* ordered Hf₀.₂₅Zr₀.₅Ti₀.₂₅Si (Pmm2, no. 25): DFT (LDA) atomic volume 16.5 A^3/atom
* cubic cadmium selenide (F4̄3m, no. 216), on the lattice of HgSe: PBE0 calculated minimum vertical band gap 2.067 eV [expt.: unstrained CdSe (zinc blende, F-43m): band gap = 1.71 eV]
* Nb₂O₅ (niobia) (Pmmn, no. 59): SevenNet-l3i5 (machine-learned potential) formation energy per atom -2.53 eV per atom [expt.: Nb2O5 (phase not stated): formation enthalpy = -462.96 kcal/mol, or -2.868 eV/atom (298 K)]
* ordered CoGe₀.₅Si₀.₅ (P2₁, no. 4), +4.5% shear strain between [001] and [010]: DFT-PBEsol mean nearest-neighbor separation 2.313 angstrom, min. Si–1NN distance 2.277 angstrom, longest center-to-vertex distance in the Si coordination polyhedron 2.857 angstrom